r2SCAN gives Y2PtTe in R-3m, no. 166 a lattice constant a of 4.152 Å, a lattice constant c of 21.79 Å, a density of 7.665 g/cm^3, a mean NN distance of 2.932 Å and a minimum nearest-neighbour distance of 2.848 Å.
PBEsol+D3(BJ) predicts that Al4P2AsSb(11-20) surface in P3m1, no. 156 (10.0 Å thin film) has a calculated smallest valence-to-conduction band gap at the same k-point of 1.190 eV.
r²SCAN+rVV10 gives NiC2N2SeS in Cm a mean atomic volume of 16.4 Å3/atom.
LDA gives HfTiNi2 in R-3m (remark: doubtful: it includes the strain energy of another functional's geometry) a heat of formation of -0.40 eV/atom.
HSEsol gives zinc(II) selenide(11-20) surface in R3m, no. 160 (9.9 Å thin film) a calculated VBM–CBM gap of 2.83 eV. In experiments on bulk ZnSe (F-43m), the band gap is 2.58 eV (298 K).
r2SCAN gives a neutral native La interstitial in LaAgOSe in P4/nmm, no. 129 (32-atom supercell, elemental reference states) a formation energy E_f of 3.22 eV.
r2SCAN predicts that a (001) film of MoPt2 (~12 Å thick, outermost Pt replaced by Au) has a DOS within ~0.2 eV of EF of 0.737 states/eV per atom.
PBEsol predicts that a neutral O vacancy (3-fold site) in BaCaRu2O8 in R-3 (36-atom cell) (remark: doubtful) has a net spin magnetic moment per cell of 8 μ_B and a largest on-site spin moment of 0.912 μ_B.
r2SCAN gives Sc5Bi2Sb2Te in C2/m, no. 12 a mean bond length at the Bi site for 6-fold coordination of 2.982 Å and a mean bond length at the Sb site for 6-fold coordination of 2.945 Å.
r²SCAN+rVV10 gives Li substituting for Na (site 1 of 2) in sodium manganese silicate in Pc, no. 7 (1/8 substitution) a net spin magnetic moment per cell of 20 μ_B and a largest on-site spin moment of 4.177 μ_B.
HSE06 gives BaAu2AgGa(100) surface in I-4m2, no. 119 (6.7 Å thin film) a DOS within ~0.2 eV of EF of 0.314 states/eV per atom.
LDA predicts that a sheet of 4H-cadmium(II) bromide (2L) has an effective mass of electrons of 0.28 mₑ.
r²SCAN+rVV10 gives Zr2MoRh in Fm-3m a DOS within ~0.2 eV of EF of 0.761 states/eV per atom and a mean carrier speed at the Fermi energy of 4.111 10⁵ m/s.
PBEsol predicts that La2IrRhB2N2 in P-4m2, no. 115 has a mean atomic volume of 13.8 Å3/atom.
HSE06 predicts that Cu substituting for Al in vanadium aluminum carbide MAX phase in P63/mmc, no. 194 (Cu doping level: 12.5%) has a DOS within ~0.4 eV of EF of 0.423 states/eV per atom.
HSE06 gives GdRu2B2 in Fddd a calculated VBM–CBM gap of 0.00 eV.
HSE06 gives Rb2AgBr3Cl in Amm2 a heat of formation of -1.27 eV/atom.
optB88-vdW gives a (010) film of LaNi2Zn5 (ca. 7 Å thick, in the ordered crystal's own setting, outermost Zn sites occupied by Cd) (remark: doubtful) a DOS within ~0.2 eV of EF of 0.589 states/eV per atom.
HSE12s predicts that a neutral Ni-site vacancy (11-fold site) in HfNi6Si4 in P-6m2, no. 187 (supercell size: 33 atoms) (remark: doubtful: the average over energy may be far from the value at the Fermi level itself, and can even change the other way) has a DOS within ~0.4 eV of EF of 0.367 states/eV per atom.
PBEsol predicts that La3Pd(110) surface in Cmcm, no. 63 (11.0 Å thin film) has an electron work function of 2.79 eV.
SOGGA predicts that As4O2Se3S in Cm has a directionally averaged hole effective mass (harmonic mean) of 0.653 mₑ.
HSE06 gives Ca2NH in Fd-3m a lattice constant a of 10.07 Å, a density of 2.473 g/cm^3, a mean NN distance of 2.462 Å and a minimum nearest-neighbour distance of 2.400 Å. As measured, Ca2NH (Fd-3m) has a = 10.13 Å (rocksalt-based).
PBEsol predicts that Fe5CoPt4 in Pmmm, no. 47 has a lowest optical-branch frequency at the BZ center (negative for an imaginary mode) of 37.88 1/cm.
HSE06 predicts that P substituting for S (next to 3 Cd and 1 Hg) in Cd3Hg2Zn2S7 in R3m, no. 160 (P doping level: 3.57%) (remark: doubtful: a missing or small moment may come from starting with too little spin, or none) has a calculated E_LUMO − E_HOMO of 0.000 eV, a net spin magnetic moment per cell of 0.000 μ_B and a largest on-site spin moment of 0.000 μ_B.
PBEsol predicts that Co4NiCu2 in C2/m, no. 12 has a DOS within ~0.4 eV of EF of 0.979 states/eV per atom, a spin polarization near the Fermi level of -63.02 %, a largest on-site spin moment of 1.630 μ_B and a ΔH_mix relative to Co5Cu2 (C2/m) and Ni5Cu2 (C2/m) of 4.432 meV atom⁻¹.
r2SCAN gives Ni3In4(110) surface in C2/m, no. 12 (3.9 Å thin film) an E_surf of 1.13 J/m2.
PET-MAD-S 1.6 (machine-learned potential) gives Ge substituting for Ga (14-fold site) in Ti4NbGa3 in I4/mmm (1 in 12) (remark: doubtful: it relaxed to a cell whose proportions differ from the given one's by over 8%) a substitutional energy of -0.27 eV.
AM05 gives Sb substituting for Pd in C11b Ti2Pd (1/9 substitution) a DOS within ~0.4 eV of EF of 0.895 states/eV per atom.
r2SCAN predicts that tantalum dioxide(010) surface in P21/c, no. 14 (7.2 Å thin film) has an IP of 4.41 eV.
r2SCAN gives the (101) surface of Ba3In2O4S2 in I4/mmm (12.7 Å film) a CBM depth below vacuum of 3.94 eV.
HSE06+D3(BJ) predicts that a neutral Se-on-Ga antisite defect (site 3 of 4) in In4Ga4SeTe7 in Pm, no. 6 (32-atom supercell, elemental reference states) (remark: doubtful: it includes the strain energy of another functional's geometry) has a formation energy E_f of 1.87 eV.
HSE06 gives Al substituting for V in MgV2P2O10 in C2/m (1 in 6) a calculated E_LUMO − E_HOMO of 2.539 eV, a net spin magnetic moment per cell of 4 μ_B and a largest on-site spin moment of 0.793 μ_B.